* CsTaB6O12 [R-3], gap: G0W0: the Bethe-Salpeter equation (on r2SCAN's bands) Eb^BSE (lowest singlet exciton) 2.209 eV, splitting between the lowest singlet and the lowest bright exciton 159 meV, splitting between the lowest singlet and the first non-dark singlet 159 meV, total oscillator strength of the first bright excitonic transition 0.19 per nm³, oscillator strength of the first bright exciton along its strongest polarization direction 0.3 per nm³, singlet–triplet energy gap ΔEST 202.8 meV
* Cs3H(SH)2 [C2/m]: the Bethe-Salpeter equation (on r2SCAN's bands) Eb^BSE (lowest singlet exciton) 0.923 eV, splitting between the lowest singlet and the lowest bright exciton 0.000 meV, splitting between the lowest singlet and the first non-dark singlet 0.000 meV, total oscillator strength of the first bright excitonic transition 2.91 per nm³, oscillator strength of the first bright exciton along its strongest polarization direction 8.7 per nm³, singlet–triplet energy gap ΔEST 521.9 meV
* NaSrSCl [P4/mmm]: the Bethe-Salpeter equation (on r2SCAN's bands) Eb^BSE (lowest singlet exciton) 0.643 eV, singlet–triplet energy gap ΔEST 139.5 meV
* SiICl [P2_1/m]: the Bethe-Salpeter equation (on r2SCAN's bands) Eb^BSE (lowest singlet exciton) 0.694 eV, splitting between the lowest singlet and the lowest bright exciton 0.000 meV, total oscillator strength of the first bright excitonic transition 0.49 per nm³, oscillator strength of the first bright exciton along its strongest polarization direction 1.5 per nm³, singlet–triplet energy gap ΔEST 101.8 meV
* perovskite KMgF3 [Pm-3m]: the Bethe-Salpeter equation (on r2SCAN's bands) Eb^BSE (lowest singlet exciton) 1.610 eV, splitting between the lowest singlet and the lowest bright exciton 0.000 meV, total oscillator strength of the first bright excitonic transition 16.32 per nm³, oscillator strength of the first bright exciton along its strongest polarization direction 16.3 per nm³, singlet–triplet energy gap ΔEST 287.6 meV
* RbIn2BrCl2 [Immm]: the Bethe-Salpeter equation (on r2SCAN's bands) Eb^BSE (lowest singlet exciton) 0.392 eV, splitting between the lowest singlet and the lowest bright exciton 0.000 meV, splitting between the lowest singlet and the first non-dark singlet 0.000 meV, total oscillator strength of the first bright excitonic transition 0.90 per nm³, oscillator strength of the first bright exciton along its strongest polarization direction 2.7 per nm³
* rocksalt RbH: the Bethe-Salpeter equation (on r2SCAN's bands) Eb^BSE (lowest singlet exciton) 0.837 eV, splitting between the lowest singlet and the lowest bright exciton 0.000 meV, splitting between the lowest singlet and the first non-dark singlet 0.000 meV, total oscillator strength of the first bright excitonic transition 6.73 per nm³, oscillator strength of the first bright exciton along its strongest polarization direction 6.7 per nm³
* rock-salt BaO [Fm-3m]: the Bethe-Salpeter equation (on r2SCAN's bands) Eb^BSE (lowest singlet exciton) 0.347 eV, splitting between the lowest singlet and the lowest bright exciton 227 meV, singlet–triplet energy gap ΔEST 18.2 meV [measured: exciton binding energy 56 meV]
* MgP2H2F10 [P-1], gap: G0W0: the Bethe-Salpeter equation (on r2SCAN's bands) Eb^BSE (lowest singlet exciton) 3.049 eV, splitting between the lowest singlet and the lowest bright exciton 0.000 meV, splitting between the lowest singlet and the first non-dark singlet 0.000 meV, total oscillator strength of the first bright excitonic transition 2.24 per nm³, oscillator strength of the first bright exciton along its strongest polarization direction 6.7 per nm³, singlet–triplet energy gap ΔEST 933.3 meV
* WOCl4 [I4]: the Bethe-Salpeter equation (on r2SCAN's bands) Eb^BSE (lowest singlet exciton) 1.319 eV, splitting between the lowest singlet and the lowest bright exciton 195 meV, total oscillator strength of the first bright excitonic transition 1.99 per nm³, oscillator strength of the first bright exciton along its strongest polarization direction 3.0 per nm³, singlet–triplet energy gap ΔEST 844.1 meV
* BN [R-3m]: the Bethe-Salpeter equation (on r2SCAN's bands) Eb^BSE (lowest singlet exciton) 0.681 eV, splitting between the lowest singlet and the lowest bright exciton 31 meV, total oscillator strength of the first bright excitonic transition 15.46 per nm³, singlet–triplet energy gap ΔEST 73.5 meV [measured: BN (hexagonal, P63/mmc): exciton binding energy 150 meV (approximate)]
* Li2CN2 [I4/mmm]: the Bethe-Salpeter equation (on r2SCAN's bands) Eb^BSE (lowest singlet exciton) 1.030 eV, singlet–triplet energy gap ΔEST 634.7 meV
* Ba2ZnMoO6 [Fm-3m]: the Bethe-Salpeter equation (on r2SCAN's bands) Eb^BSE (lowest singlet exciton) 0.946 eV, splitting between the lowest singlet and the lowest bright exciton 397 meV, total oscillator strength of the first bright excitonic transition 1.60 per nm³, oscillator strength of the first bright exciton along its strongest polarization direction 1.6 per nm³, singlet–triplet energy gap ΔEST 379.7 meV
* CsLi4Cl5 [Cmmm]: the Bethe-Salpeter equation (on r2SCAN's bands) Eb^BSE (lowest singlet exciton) 0.981 eV, splitting between the lowest singlet and the lowest bright exciton 0.000 meV, splitting between the lowest singlet and the first non-dark singlet 0.000 meV, total oscillator strength of the first bright excitonic transition 2.42 per nm³, oscillator strength of the first bright exciton along its strongest polarization direction 7.3 per nm³, singlet–triplet energy gap ΔEST 114.2 meV
* cubic perovskite KCaH3: the Bethe-Salpeter equation (on r2SCAN's bands) Eb^BSE (lowest singlet exciton) 0.984 eV, splitting between the lowest singlet and the lowest bright exciton 114 meV, total oscillator strength of the first bright excitonic transition 9.08 per nm³, singlet–triplet energy gap ΔEST 391.1 meV
* ZnH(BF4) [C2/c]: the Bethe-Salpeter equation (on r2SCAN's bands) Eb^BSE (lowest singlet exciton) 1.929 eV, splitting between the lowest singlet and the first non-dark singlet 450 meV, singlet–triplet energy gap ΔEST 1172.1 meV